Simulation summary

Si-I, Sn–N complex (Sn_Si–N_i), charge 0, Cs symmetry, local vibrational mode: the 3rd highest of 3, mostly of atoms other than the defect's N by DFT (r2SCAN) => harmonic wavenumber 539 cm-1, harmonic wavenumber (64-site cell, one k-point) 544 cm-1
alpha-Ge, S–O complex (S_Ge–O_i), at the measured lattice, charge 0, C1 symmetry, local vibrational mode: the 2nd highest of 4 by RPBE => harmonic wavenumber (64-site cell, one k-point) 439 cm-1
β-Si3N4(0001) with 6.0 NH2 and 6.0 NH per nm², band of the N-H stretch of weakly hydrogen-bonded NH bonded to two Si (one mode per cell) at the reacting site after the step N-H* + SiH2I2 → N-SiH2I* + HI, 1.5 nm² cell by DFT-PBEsol (remark: such values missed their lab check in r2SCAN+rVV10; the product may have lower forms) => harmonic wavenumber 3321 cm-1
4H-SiC (P63mc), interstitial O next to interstitial O, 4H polytype, charge 0, Cs symmetry, local vibrational mode: the highest of 4 by DFT (r2SCAN) => harmonic wavenumber 1166 cm-1, harmonic wavenumber (¹⁸O in place of ¹⁶O at both of the defect's O) 1138 cm-1, harmonic wavenumber (¹³C in place of ¹²C at a C 1.39 Å from the defect's O) 1142 cm-1
α-cristobalite SiO2(101) slab bearing 4.9 single silanols (≡Si-OH) per square nanometer of surface, band of the C-C stretch of CH bonded to two C and Hf (mixed with the skeletal bend at HfH bonded to five C, N and O; the lower in wavenumber of 2 such; one mode per cell) at the reacting site after the step O-Hf(C5H5)(NMe2)2* → O-HfH(C5H5)(NMe2)* + MeN=CH2 (earlier: HfCp(NMe2)3 binds at O-H and loses NMe2 as HNMe2), in-plane cell area of 1.6 nm² by r²SCAN+rVV10 (remark: such values missed their lab check in r2SCAN+rVV10; the product may have lower forms) => harmonic wavenumber 1149 cm-1, harmonic wavenumber with D in place of H 1089 cm-1
cassiterite (SnO2), vacancy–H complex (V_O–H_i), charge +1, C2v symmetry, local vibrational mode: the 3rd highest of 3 by HSE06 at r²SCAN's lattice (remark: the H fills the vacancy; may lie within the host's longitudinal optical band) => harmonic wavenumber 785 cm-1
α-Al2O3 (R-3c, No. 167), Cl–H complex (Cl_O–H_i), charge 0, C1 symmetry, local vibrational mode: the 2nd highest of 3, a bend or wag of H across its bonds to Al and Al by DFT (r2SCAN) => harmonic wavenumber 1337 cm-1, harmonic wavenumber (80-site cell, one k-point) 1351 cm-1, harmonic wavenumber (D in place of the defect's H) 983 cm-1
ordered Hf0.5Zr0.5O2 (Pc, No. 7), C–Sr complex (C_O–Sr_Hf), polar orthorhombic phase, Hf and Zr in alternate (001) planes, charge +4, at a 3-fold site of O, C1 symmetry, local vibrational mode: the 3rd highest of 5, mostly of atoms other than the defect's C by PBEsol at r²SCAN's lattice (remark: its lab check passed, but had no case like this; the structure changed as it relaxed) => harmonic wavenumber 1090 cm-1